First-principles data

According to MACE-MPA-0 (machine-learned potential), LiP5 (Pna21, no. 33) has an enthalpy of formation of -0.19 eV per atom.
At the DFT (PBE) level, a neutral Va_Li center in ilmenite-type LiTaO3 (R-3, no. 148) (40-atom cell) shows a computed widest band gap in the vicinity of the Fermi level of 4.377 eV and a computed E_LUMO − E_HOMO of 0.000 eV. Experiment gives undoped LiTaO3 (R3c) a band gap of 4.7 eV.
According to DFT (PBEsol), the (11-20) surface of NiCu (P-6m2) (3.7 Å film) has a vacuum work function of 4.65 eV.
At the DFT (r2SCAN) level, L1₂-ordered AgPt3 (remark: doubtful: it includes the strain energy of another functional's geometry) shows an enthalpy of formation of 0.00 eV per atom.
According to optB86b-vdW, the (0001) surface of LiHg3 (P63/mmc) (9.4 Å film) (remark: doubtful: it includes the strain energy of another functional's geometry) has a surface energy γ of 0.51 J m⁻².
According to PET-MAD-S 1.6 (machine-learned potential), GaAl5P5As (Cm, no. 8) has a Voigt–Reuss–Hill shear modulus of 46.22 GPa and a modulus of elasticity (Hill average) of 115.6 GPa.
According to DFT (PBE), ordered Ge0.75Si0.25O2 (P2/m, no. 10) has a B0 of 218 GPa.
According to DFT (PBEsol), a N_B center in Fe2AlB2 (Cmmm, no. 65) (25% N) has an average DOS within approximately ±0.4 eV of the Fermi level of 0.625 states/eV per atom, a degree of spin polarisation around EF of -7.08 %, a net spin magnetization integrated over the cell of 2.668 μB and a max. atomic spin moment ms of 1.043 μB.
According to hybrid DFT (HSE06), a Pb_In center (site 3 of 3) in ordered In0.6Ga0.2Al0.2P (R3m, no. 160) (11.1% Pb) (remark: doubtful) has a net spin magnetization integrated over the cell of 0.500 μB and a max. atomic spin moment ms of 0.067 μB.
At the DFT (PBE) level, a Sb_Hf center in HfSiO4 (I41/amd, no. 141) (1 in 6) shows a length of lattice vector a of 6.642 Å, a lattice constant c of 6.036 Å, a ⟨d⟩ from the doped site to its 8 NNs of 2.257 Å and a relative variation of the volume per atom of 1.153 %.
According to hybrid DFT (HSE06), MnVO4 (Cmmm, no. 65) has a max. atomic spin moment ms of 2.730 μB.
At the DFT (PBEsol) level, a W_Re center (12-fold site) in Re3N (Amm2, no. 38) (under +3% of biaxial strain in the (11-20) plane, 1 in 24) shows a length of lattice vector a of 7.321 Å, a lattice parameter b of 2.755 Å, a lattice constant c of 5.008 Å, a ⟨d⟩ from the doped site to its 12 NNs of 2.801 Å and a relative variation of the volume per atom of 0.179 %.
At the DFT (PBEsol) level, an Y_Ba center in Ba2H3NO6 (P-62m, no. 189) (1 in 4) shows a length of lattice vector a of 6.631 Å, a lattice constant c of 3.665 Å, a ⟨d⟩ from the doped site to its 15 NNs of 2.586 Å and a relative variation of the volume per atom of -9.671 %.
At the DFT (PBE) level, the (100) surface of TiWNi4 (C2/m) (3.9 Å film) shows an average DOS within approximately ±0.2 eV of the Fermi level of 1.371 states/eV per atom.
According to DFT (r2SCAN), Cu2Al3(10-11) surface (R-3m, no. 166) (4.9 Å film) (remark: doubtful: it includes the strain energy of another functional's geometry) has a surface energy γ of 1.19 J m⁻².
According to DFT-LDA, K3P (P63/mmc, no. 194) has a computed minimum vertical band gap of 0.415 eV.